Calculated properties

formula  symmetry  theory  remark  result
Mn2PtGa  P4/mmm  r2SCAN  -  largest atomic magnetic moment 3.94 μ_B; spontaneous magnetization 0.00 T; magnitude of the spin polarization at the Fermi level 0.0 %; lowest energy among non-FM spin configurations, referenced to FM -67 meV per magnetic atom
Na2MgMnSe4  P21/m  r2SCAN  the magnetic order is undecided  largest atomic magnetic moment 3.49 μ_B; spontaneous magnetization 0.21 T; magnitude of the spin polarization at the Fermi level 73 %; lowest energy among non-FM spin configurations, referenced to FM 0.0 meV per magnetic atom
NaMnGa2O5  C2/m  r2SCAN+U  -  largest atomic magnetic moment 3.29 μ_B; spontaneous magnetization 0.00 T; lowest energy among non-FM spin configurations, referenced to FM -31 meV per magnetic atom
Ta5NiGa3  P63/mcm  r2SCAN+rVV10  -  largest atomic magnetic moment 0.29 μ_B; spontaneous magnetization 0.00 T; magnitude of the spin polarization at the Fermi level 0.0 %; lowest energy among non-FM spin configurations, referenced to FM -3 meV per magnetic atom
Cs3Fe3O4(SeO4)2  C2  PBE  -  largest atomic magnetic moment 3.16 μ_B; spontaneous magnetization 0.00 T; lowest energy among non-FM spin configurations, referenced to FM -616 meV per magnetic atom
MgCr2Te4  Fd-3m  PBE  -  largest atomic magnetic moment 3.03 μ_B; spontaneous magnetization 0.35 T; lowest energy among non-FM spin configurations, referenced to FM 22 meV per magnetic atom
Fe(OH)3  R3c  r2SCAN+rVV10  -  largest atomic magnetic moment 3.88 μ_B; spontaneous magnetization 0.00 T; lowest energy among non-FM spin configurations, referenced to FM -230 meV per magnetic atom
Ca2FeO4  Cmce  r2SCAN  the magnetic order is undecided  largest atomic magnetic moment 3.01 μ_B; spontaneous magnetization 0.53 T; magnitude of the spin polarization at the Fermi level 30 %; lowest energy among non-FM spin configurations, referenced to FM 0.0 meV per magnetic atom
AgCu3O4  R-3  r2SCAN  -  largest atomic magnetic moment 0.53 μ_B; spontaneous magnetization 0.00 T; lowest energy among non-FM spin configurations, referenced to FM -34 meV per magnetic atom
La2NiFeO6  R-3  r2SCAN  -  largest atomic magnetic moment 3.72 μ_B; spontaneous magnetization 0.10 T; magnitude of the spin polarization at the Fermi level 100 %; lowest energy among non-FM spin configurations, referenced to FM -37 meV per magnetic atom
K4TiMn2As4  I-42m  r2SCANh  -  largest atomic magnetic moment 4.33 μ_B; spontaneous magnetization 0.00 T; lowest energy among non-FM spin configurations, referenced to FM -27 meV per magnetic atom
Tl2MnPdF6  P4/mmm  HSE06  -  largest atomic magnetic moment 4.23 μ_B; spontaneous magnetization 0.00 T; lowest energy among non-FM spin configurations, referenced to FM -138 meV per magnetic atom
Nb2FeP3  R-3c  PBE  -  largest atomic magnetic moment 1.97 μ_B; spontaneous magnetization 0.00 T; magnitude of the spin polarization at the Fermi level 0.0 %; lowest energy among non-FM spin configurations, referenced to FM -7 meV per magnetic atom
Co2ReSn  Fm-3m  r2SCAN  -  largest atomic magnetic moment 1.69 μ_B; spontaneous magnetization 1.03 T; magnitude of the spin polarization at the Fermi level 87 %; lowest energy among non-FM spin configurations, referenced to FM 141 meV per magnetic atom
Cs4Fe2O3S2  P-3m1  r2SCAN+rVV10  -  largest atomic magnetic moment 3.41 μ_B; spontaneous magnetization 0.00 T; lowest energy among non-FM spin configurations, referenced to FM -431 meV per magnetic atom
Cs2CdTcCl6  Fm-3m  r2SCAN  -  largest atomic magnetic moment 3.79 μ_B; spontaneous magnetization 0.20 T